crystal  system  functional  remark  result
gaseous MnCp(CO)2(NCMe)  name: (acetonitrile)dicarbonyl(cyclopentadienyl)manganese  ωB97X-D3(BJ)  -  Hirshfeld charge of the manganese atom 0.02 e; Hirshfeld charge on the Cp ligand -0.01 e; charge per CO ligand (Hirshfeld) -0.09 e; ligand charge (Hirshfeld), acetonitrile 0.18 e
gaseous Mn(iPr-amd)2⁻  septet, anion of: bis(N,N'-diisopropylacetamidinato)manganese  ωB97X-D3(BJ)  the ion is at best metastable  Hirshfeld charge of the manganese atom 0.06 e; Hirshfeld charge on each N,N'-diisopropylacetamidinato ligand -0.53 e; Hirshfeld spin population on the Mn atom 5.45; lowest Hirshfeld spin population on one N,N'-diisopropylacetamidinato ligand 0.27; highest Hirshfeld spin population on one N,N'-diisopropylacetamidinato ligand 0.28
gaseous MnCp(CO)2(PH3)  name: dicarbonyl(cyclopentadienyl)(phosphine)manganese  ωB97X-D3(BJ)  -  Hirshfeld charge of the manganese atom -0.04 e; Hirshfeld charge on the Cp ligand 0.05 e; charge per CO ligand (Hirshfeld) -0.09 e; net Hirshfeld charge of the phosphine fragment 0.17 e